Simulation summary

a-InGaZnO₄ (cooling rate 270 K/ps), Zn atom (bonded to 4 O; 2.77 Å from the defect) at interstitial H (charge +1; as a hydroxyl; nearest metals In at 2.4 Å, In at 2.6 Å, Zn at 2.8 Å, Zn at 2.8 Å and Ga at 2.8 Å); HSE06 on r2SCAN geometries (remark: such values missed their lab check; a learned potential made the glass); ⁶⁷Zn quadrupolar coupling constant C_Q -28.8 MHz